First-principles data

1. LiMgLaPd2 (I-4m2): HSE06 DOS within ~0.2 eV of E_F 0.447 states/eV per atom
2. tetragonal InIr2Ti (P4/mmm, No. 123), using the ScIr2In cell parameters: HISS+SOC DOS within ~0.2 eV of E_F 0.309 states/eV per atom, avg. Fermi velocity v_F 5.959 10⁵ m/s
3. PtRhAl2 (I-4m2): r2SCAN+rVV10 DOS within ~0.2 eV of E_F 0.389 states/eV per atom, avg. Fermi velocity v_F 6.047 10⁵ m/s, Drude plasma energy ħω_p averaged over directions 5.575 eV, free-carrier plasma energy in the ab plane 5.953 eV, unscreened plasma frequency along c 4.731 eV, direction-averaged ρλ 10.80 10⁻¹⁶ Ω m²
4. orthorhombic MoNbTi2Si4 (Pmm2, No. 25): HLE17 DOS within ~0.2 eV of E_F 0.650 states/eV per atom
5. trigonal WSi2C3 (P3m1, No. 156): PBEsol DOS within ~0.2 eV of E_F 0.263 states/eV per atom, Drude plasma energy ħω_p averaged over directions 2.848 eV, free-carrier plasma energy in the ab plane 3.236 eV, unscreened plasma frequency along c 1.843 eV, direction-averaged ρλ 23.09 10⁻¹⁶ Ω m², ρλ perpendicular to the c-axis 18.12 10⁻¹⁶ Ω m²
6. orthorhombic AgGe2SiP4 (Fmm2, No. 42): r2SCAN DOS within ~0.2 eV of E_F 0.157 states/eV per atom
7. ε-SnCu3 (Pmmn, No. 59), biaxially strained by -2.4% in the (010) plane: PBEsol DOS within ~0.2 eV of E_F 0.250 states/eV per atom, ΔE vs. the undeformed cell 8.312 meV/atom, mean biaxial stress (tension positive) -4.246 GPa
8. ScRhPt2 (P4/mmm), -2% uniaxial strain along [100]: revTPSS DOS within ~0.2 eV of E_F 0.789 states/eV per atom, avg. Fermi velocity v_F 4.446 10⁵ m/s, ΔE vs. the undeformed cell 4.361 meV/atom, uniaxial stress (tension positive) -4.304 GPa
9. rhombohedral TaTiC (R3m, No. 160): HSE06 DOS within ~0.2 eV of E_F 0.495 states/eV per atom, avg. Fermi velocity v_F 4.958 10⁵ m/s
10. RbTaF3 (Pm-3m): PBEsol DOS within ~0.2 eV of E_F 1.086 states/eV per atom
11. orthorhombic PtPdBa2Ge6 (Amm2, No. 38): PBEsol DOS within ~0.2 eV of E_F 0.343 states/eV per atom, polycrystalline shear modulus in the Voigt-Reuss-Hill approximation 44.57 GPa, E_Hill 113.4 GPa, Poisson's ratio (Hill) 0.272, longitudinal sound velocity v_l (polycrystalline) 4.231 km/s, transverse elastic wave velocity in the polycrystal 2.367 km/s
12. tetragonal IrLaGe3 (I4mm, No. 107): r2SCAN DOS within ~0.2 eV of E_F 0.275 states/eV per atom
13. V2Pt3 (I4/mmm): WC DOS within ~0.2 eV of E_F 0.709 states/eV per atom
14. orthorhombic CuMo (Amm2, No. 38): HSE06 DOS within ~0.2 eV of E_F 0.432 states/eV per atom
15. rhombohedral Co3Ni2 (R-3m, No. 166): r2SCAN DOS within ~0.2 eV of E_F 0.864 states/eV per atom, spin polarization ratio near the Fermi energy -69.15 %, largest local magnetic moment (spin contribution) 1.950 μB
16. rock-salt tantalum monocarbide, biaxially strained by +1.6% in the (110) plane: HSE03+SOC DOS within ~0.2 eV of E_F 0.269 states/eV per atom, avg. Fermi velocity v_F 11.12 10⁵ m/s, mean biaxial stress (tension positive) 10.92 GPa